Simulation summary

a parallel bilayer of BN sliding from Ab Bc to Ab Ca stacking (at +1% biaxial strain, sites lettered from the bottom, anions in capitals) was studied in r2SCAN+rVV10 (remark: this method missed its lab check), where its Frenkel–Kontorova soliton width for a shear wall equals 6.71 nm.